Calculated properties

aqueous cleavage of the Si-O bond of Si-OH at a corner of the cube Si8O12, whose other corners bear H (a cluster model of SiO2) by acid hydrolysis with H3O⁺, associative pathway, 3 additional explicit waters, etchant concentration 1 mol/L by LC-ωPBE-D3(BJ)/SMD//B3LYP-D4 (remark: this method missed its lab check; probably too high, as the hydronium must stay beside the bond) => Gibbs free energy of activation ΔG‡ at 25 °C for the greatest climb from the reactants or any previously reached minimum 92.5 kJ/mol, log₁₀(k_TST/s⁻¹) per bond (25 °C, [etchant] = 1 M) -3.4
aqueous oxidation of the Si(OH)-Si back bond at a corner site of an H-capped Si10 cluster modelling silicon (111), by H2O2 with NH3, +3 explicit H2O, [preassociated etchant] = 1 M, stepwise oxidation by PBE0-D3(BJ)/SMD//B3LYP-D4 (remark: this method missed its lab check; rough, as its top isn't a saddle) => Gibbs free energy of activation ΔG‡ at 25 °C for the greatest climb from the reactants or any previously reached minimum 68.1 kJ/mol, decadic logarithm of the Eyring–Polanyi rate per bond in s⁻¹ at 25 °C with the pre-formed etchant complex at 1 mol dm⁻³ 0.9
H3PO4-mediated Si–N bond hydrolysis in SiF3–NHSi(CH3)3 (SiCN cluster model) in water, associative pathway, 3 additional explicit waters, etchant concentration 1 mol/L by PBE0-D3(BJ)/SMD//B3LYP-D4 (remark: this method missed its lab check; ωB97M-V's Si-N barriers are far below those from measured etch rates) => Gibbs free energy of activation ΔG‡ at 25 °C for the greatest climb from the reactants or any previously reached minimum 56.6 kJ/mol, log₁₀(k_TST/s⁻¹) per bond (25 °C, [etchant] = 1 M) 2.9
the aqueous cleavage of the Si-N bond of Si(CH3)2(NH2)-NHSiH3 (a cluster model of SiCN) by H2PO4⁻, 3 further explicit waters, etchant at 1 mol/L, associative path by LC-ωPBE-D3(BJ)/SMD//B3LYP-D4 (remark: this method missed its lab check; ωB97M-V's Si-N barriers are far below those from measured etch rates) => Gibbs free energy of activation ΔG‡ at 25 °C for the greatest climb from the reactants or any previously reached minimum 38.9 kJ/mol, log₁₀(k_TST/s⁻¹) per bond (25 °C, [etchant] = 1 M) 6.0
Si(OH)3-H + H2O2 + F⁻ reaction in water oxidizing the Si-H bond, 3 further explicit H2O molecules, [etchant] 1 M, preassociated, alternative path, multistep oxidation pathway by LC-ωPBE-D3(BJ)/SMD//B3LYP-D4 (remark: this method missed its lab check) => Gibbs free energy of activation ΔG‡ at 25 °C for the greatest climb from the reactants or any previously reached minimum 127.6 kJ/mol
the aqueous cleavage of the Ta-O bond of TaO(OH)2-OTaO(OH)2 (a cluster model of Ta2O5) by acid hydrolysis with H3O⁺, 3 further explicit waters, etchant at 1 mol/L, hydrolysis by PBE0-D3(BJ)/SMD//B3LYP-D4 (remark: this method missed its lab check; the metal has fewer neighbors than in many solids, so may react far more easily than its film; the metal may hold too few waters; ωB97M-V's barriers on metals are below measured ones; forms with a further bridge, which can be much lower, were left out) => Gibbs free energy of activation ΔG‡ at 25 °C for the greatest climb from the reactants or any previously reached minimum 62.7 kJ/mol, log₁₀(k_TST/s⁻¹) per bond (25 °C, [etchant] = 1 M) 1.8
aqueous Sc-N scission with HF2⁻ as the etching species (Sc(OH)F(H2O)-NHSc(OH)2(H2O) cluster for ScN), microsolvated by 3 extra waters, 1 mol/L etchant, metal binds the entering ligand first by ωB97M-V/C-PCM//B3LYP-D4 (remark: this method missed its lab check; the metal has fewer neighbors than in many solids, so may react far more easily than its film; the metal may hold too few waters; ωB97M-V's barriers on metals are below measured ones; forms with a further bridge, which can be much lower, were left out) => Gibbs free energy of activation ΔG‡ at 25 °C for the greatest climb from the reactants or any previously reached minimum 62.6 kJ/mol, log₁₀(k_TST/s⁻¹) per bond (25 °C, [etchant] = 1 M) 1.8
the aqueous oxidation of the Si-H bond of Si(SiH3)3-H (a cluster model of silicon) by H2O2, 3 further explicit waters, etchant at 1 mol/L, an alternative to the lowest path found, multistep oxidation by DLPNO-CCSD(T)/CBS//B3LYP-D4 plus ωB97M-V/SMD solvation (remark: this method missed its lab check) => Gibbs free energy of activation ΔG‡ at 25 °C for the greatest climb from the reactants or any previously reached minimum 156.3 kJ/mol
reaction in which HF cleaves the Sn–N bond of SnF3-NHSn(OH)3, a model fragment of an oxidised tin nitride surface, in an aqueous medium, microsolvated by 3 extra waters, 1 mol/L etchant, metal binds the entering ligand first by ωB97M-V/C-PCM//B3LYP-D4 (remark: this method missed its lab check; rough, as its top isn't a saddle; the metal has fewer neighbors than in many solids, so may react far more easily than its film; the metal may hold too few waters; ωB97M-V's barriers on metals are below measured ones; forms with a further bridge, which can be much lower, were left out) => Gibbs free energy of activation ΔG‡ at 25 °C for the greatest climb from the reactants or any previously reached minimum 88.2 kJ/mol, log₁₀(k_TST/s⁻¹) per bond (25 °C, [etchant] = 1 M) -2.7
breaking of the silicon-silicon bond in Si(SiH3)(OH)2-SiH3 (a molecular model of silicon) by HF under aqueous conditions, +1 explicit H₂O, etchant 1 mol/L, alternative associative pathway (not the lowest-barrier one found) by r²SCAN-D4/SMD//B3LYP-D4 (remark: this method missed its lab check) => Gibbs free energy of activation ΔG‡ at 25 °C for the greatest climb from the reactants or any previously reached minimum 92.2 kJ/mol
H2PO4⁻-assisted hydrolysis of the Si–N bond in Si(NHSiH3)3-NH2 (a silicon nitride cluster model) in aqueous solution, associative pathway, 3 additional explicit waters, etchant concentration 1 mol/L by r²SCAN-D4/SMD//B3LYP-D4 (remark: this method missed its lab check; another of the molecules may react from a side branch more easily; ωB97M-V's Si-N barriers are far below those from measured etch rates) => Gibbs free energy of activation ΔG‡ at 25 °C for the greatest climb from the reactants or any previously reached minimum 33.2 kJ/mol, log₁₀(k_TST/s⁻¹) per bond (25 °C, [etchant] = 1 M) 7.0
aqueous Si-O scission with HF2⁻ as the etching species (SiF3-OSi(OH)3 cluster for SiO2), +1 explicit H2O, [etchant] = 1 M, associative route by r²SCAN-D4/SMD//B3LYP-D4 (remark: this method missed its lab check; with so few waters the barrier may be far off) => Gibbs free energy of activation ΔG‡ at 25 °C for the greatest climb from the reactants or any previously reached minimum 34.0 kJ/mol, log₁₀(k_TST/s⁻¹) per bond (25 °C, [etchant] = 1 M) 6.8